{"compound": "SnSiNi6Ge4", "space_group": "P6/mmm", "method": "MACE-MPA-0 (machine-learned potential)", "single-crystal elastic constant C44 [GPa]": 50.04, "ν_VRH": 0.292, "isotropic aggregate V_P [km s⁻¹]": 5.433, "shear sound speed (polycrystalline) [km s⁻¹]": 2.945, "elastic Debye temperature θ_D [K]": 401.4}
{"compound": "In2CdO4", "space_group": "R3m", "method": "SevenNet-0 (machine-learned potential)", "single-crystal elastic constant C44 [GPa]": 33.58, "ν_VRH": 0.362, "isotropic aggregate V_P [km s⁻¹]": 5.220, "shear sound speed (polycrystalline) [km s⁻¹]": 2.425, "elastic Debye temperature θ_D [K]": 333.4}
{"compound": "Al2Ni3Mn", "space_group": "P4/mmm", "method": "SevenNet-l3i5 (machine-learned potential)", "single-crystal elastic constant C44 [GPa]": 75.05, "ν_VRH": 0.393}
{"compound": "Mo2Cr4Nb", "space_group": "R-3m", "method": "MACE-MPA-0 (machine-learned potential)", "single-crystal elastic constant C44 [GPa]": 114.6, "ν_VRH": 0.353, "isotropic aggregate V_P [km s⁻¹]": 6.706, "shear sound speed (polycrystalline) [km s⁻¹]": 3.192, "elastic Debye temperature θ_D [K]": 444.0}
{"compound": "Ta5Nb2", "space_group": "R-3m", "method": "PET-OMat-S (machine-learned potential)", "single-crystal elastic constant C44 [GPa]": 29.33, "ν_VRH": 0.432, "isotropic aggregate V_P [km s⁻¹]": 3.903, "shear sound speed (polycrystalline) [km s⁻¹]": 1.351, "elastic Debye temperature θ_D [K]": 173.7}
{"compound": "Pb4Fe", "space_group": "P4/mcc", "system": "on the lattice of FeSn4", "method": "DFT-HSE06", "remark": "doubtful", "single-crystal elastic constant C44 [GPa]": 1.40, "ν_VRH": 0.435, "isotropic aggregate V_P [km s⁻¹]": 3.102, "shear sound speed (polycrystalline) [km s⁻¹]": 1.050, "elastic Debye temperature θ_D [K]": 126.4}
{"compound": "ordered CsBaP0.5As0.5", "space_group": "P4mm", "method": "MACE-MPA-0 (machine-learned potential)", "single-crystal elastic constant C44 [GPa]": 3.49, "ν_VRH": 0.275}
{"compound": "ordered Mg0.5Cd0.5Co", "space_group": "P4/mmm", "method": "MACE-MPA-0 (machine-learned potential)", "remark": "not the ground state", "single-crystal elastic constant C44 [GPa]": 77.25, "ν_VRH": 0.311}
{"compound": "TiZnAl", "space_group": "P63/mmc", "method": "DFT-PBEsol", "single-crystal elastic constant C44 [GPa]": 98.33, "ν_VRH": 0.203, "isotropic aggregate V_P [km s⁻¹]": 6.777, "shear sound speed (polycrystalline) [km s⁻¹]": 4.137, "elastic Debye temperature θ_D [K]": 550.4}
{"compound": "SiP2O6F2", "space_group": "P-3", "method": "SevenNet-0+D3(BJ) (machine-learned potential)", "single-crystal elastic constant C44 [GPa]": 19.08, "ν_VRH": 0.073}
{"compound": "Ti3Ni2Cu", "space_group": "P-3m1", "method": "EAM (force field)", "single-crystal elastic constant C44 [GPa]": 37.27, "ν_VRH": 0.354, "isotropic aggregate V_P [km s⁻¹]": 5.335, "shear sound speed (polycrystalline) [km s⁻¹]": 2.535, "elastic Debye temperature θ_D [K]": 349.6}
{"compound": "ZrCoMnSi2", "space_group": "I-4m2", "method": "DFT-r2SCAN", "remark": "doubtful", "single-crystal elastic constant C44 [GPa]": 95.03, "element-resolved orbital moment for the most magnetic element [Bohr magnetons]": 0.023, "ν_VRH": 0.268, "isotropic aggregate V_P [km s⁻¹]": 6.686, "shear sound speed (polycrystalline) [km s⁻¹]": 3.763, "elastic Debye temperature θ_D [K]": 512.7}
{"compound": "ScCuBe2Te4", "space_group": "I-42m", "method": "SevenNet-l3i5 (machine-learned potential)", "single-crystal elastic constant C44 [GPa]": 22.28, "ν_VRH": 0.338, "isotropic aggregate V_P [km s⁻¹]": 3.721, "shear sound speed (polycrystalline) [km s⁻¹]": 1.842, "elastic Debye temperature θ_D [K]": 205.1}
{"compound": "FeC4N6", "space_group": "P42/mnm", "method": "PET-OMat-S+D3(BJ) (machine-learned potential)", "single-crystal elastic constant C44 [GPa]": 24.00, "ν_VRH": 0.372}
{"compound": "BiTiSc2O6", "space_group": "R3", "method": "MACE-MPA-0 (machine-learned potential)", "single-crystal elastic constant C44 [GPa]": 49.37, "ν_VRH": 0.339, "isotropic aggregate V_P [km s⁻¹]": 5.923, "shear sound speed (polycrystalline) [km s⁻¹]": 2.925, "elastic Debye temperature θ_D [K]": 418.5}
{"compound": "1T-Lu2CCl2", "space_group": "P-3m1", "method": "MACE-MPA-0+D3(BJ) (machine-learned potential)", "single-crystal elastic constant C44 [GPa]": 4.48, "ν_VRH": 0.276}
{"compound": "Ta2RuGe2", "space_group": "P4/mbm", "system": "on the lattice of Hf2RuGe2", "method": "PET-OMat-S (machine-learned potential)", "single-crystal elastic constant C44 [GPa]": 65.16, "ν_VRH": 0.290, "isotropic aggregate V_P [km s⁻¹]": 4.416, "shear sound speed (polycrystalline) [km s⁻¹]": 2.401, "elastic Debye temperature θ_D [K]": 308.3}
{"compound": "Au3Co", "space_group": "Pm-3m", "system": "on the lattice of CoPt3", "method": "DFT-HSE06", "remark": "doubtful: the run may have ended in a false, metastable or unconverged electronic or spin state", "single-crystal elastic constant C44 [GPa]": 1.06, "highest spin magnetic moment among all atomic sites [Bohr magnetons]": 2.529}
{"compound": "ordered Ge0.5Sn0.5Ta2C2", "space_group": "I-4", "method": "PET-OMat-S (machine-learned potential)", "single-crystal elastic constant C44 [GPa]": 14.99, "ν_VRH": 0.445, "isotropic aggregate V_P [km s⁻¹]": 3.862, "shear sound speed (polycrystalline) [km s⁻¹]": 1.213, "elastic Debye temperature θ_D [K]": 161.7}
{"compound": "CdInSbS", "space_group": "R3m", "method": "BLYP", "single-crystal elastic constant C44 [GPa]": 16.01, "ν_VRH": 0.301, "isotropic aggregate V_P [km s⁻¹]": 3.619, "shear sound speed (polycrystalline) [km s⁻¹]": 1.932, "elastic Debye temperature θ_D [K]": 199.8}
{"compound": "MgEu4Sr", "space_group": "P4/mmm", "system": "on the lattice of SrCa4Mg", "method": "DFT-r2SCAN", "single-crystal elastic constant C44 [GPa]": 14.35, "highest spin magnetic moment among all atomic sites [Bohr magnetons]": 7.511, "ν_VRH": 0.261, "isotropic aggregate V_P [km s⁻¹]": 2.407, "shear sound speed (polycrystalline) [km s⁻¹]": 1.369, "elastic Debye temperature θ_D [K]": 131.1}
{"compound": "Al3AgNi2", "space_group": "P3m1", "method": "MACE-MPA-0 (machine-learned potential)", "single-crystal elastic constant C44 [GPa]": 37.33, "ν_VRH": 0.341, "isotropic aggregate V_P [km s⁻¹]": 5.044, "shear sound speed (polycrystalline) [km s⁻¹]": 2.478, "elastic Debye temperature θ_D [K]": 342.3}
{"compound": "Ru6SiSb", "space_group": "P4/mmm", "method": "MACE-MPA-0 (machine-learned potential)", "single-crystal elastic constant C44 [GPa]": 83.19, "ν_VRH": 0.386, "isotropic aggregate V_P [km s⁻¹]": 5.424, "shear sound speed (polycrystalline) [km s⁻¹]": 2.334, "elastic Debye temperature θ_D [K]": 321.7}
{"compound": "V4TaC5", "space_group": "I4/m", "method": "PET-OMat-S (machine-learned potential)", "single-crystal elastic constant C44 [GPa]": 174.2, "ν_VRH": 0.219, "isotropic aggregate V_P [km s⁻¹]": 8.278, "shear sound speed (polycrystalline) [km s⁻¹]": 4.963, "elastic Debye temperature θ_D [K]": 771.2}